| crystal | space group | case | functional | remark | surface energy σ [J m⁻²] |
|---|---|---|---|---|---|
| NaCd3O4 | Cmmm | (201) surface | r2SCAN | - | 0.7 |
| (1 1 1) WAl$_{2}$O$_{6}$ surface | Pnma | - | r2SCAN | - | 1.2 |
| (01$\bar{1}$3) Ga$_{2}$Ti$_{3}$N$_{2}$ surface | P$\bar{3}$m1 | - | r2SCAN | - | 1.5 |
| (1 0 0) Sr$_{3}$As$_{4}$ surface | Fdd2 | - | r²SCAN+rVV10 | - | 0.7 |
| (2 1 0) B$_{2}$AsP surface | Pna2$_{1}$ | - | r²SCAN+rVV10 | - | 1.7 |
| (01$\bar{1}$2) Th$_{2}$O$_{2}$S surface | P$\bar{3}$m1 | - | r2SCAN | - | 1.0 |
| (1 4 4) Cu$_{3}$Ir$_{8}$Ta$_{5}$Ti$_{3}$Si$_{8}$ surface | Amm2 | - | r2SCAN | may be polar | 2.2 |
| Nb5GaGe3 | P63/mcm | (11-20) surface | r2SCAN | - | 1.8 |
| (20$\bar{2}$5) Al$_{3}$MnSc$_{2}$ surface | R$\bar{3}$m | - | r2SCAN | - | 1.7 |
| La3Si6N11 | P4bm | (001) surface | r2SCAN | may be polar | 2.1 |
| (1 0 0) SnIrPa surface | F$\bar{4}$3m | - | r2SCAN | - | 1.4 |
| (2 0 1) Ga$_{2}$AgZr$_{7}$ surface | P4/mmm | - | r2SCAN | - | 1.7 |
| Sc2Hf3Ir3Cu2Sn2Sb3 | R3m | (01-15) surface | r2SCAN | may be polar | 1.7 |
| (1 1 4) Al$_{4}$NiSc$_{2}$Ge$_{2}$ surface | I4/mmm | no spin | r2SCAN | - | 1.1 |
| (10$\bar{1}$4) Ni$_{23}$Y$_{6}$ surface | R3m | - | r2SCAN | - | 1.9 |
| (0 0 1) Co$_{19}$Si$_{8}$B$_{4}$ surface | C2 | - | r2SCAN | - | 2.3 |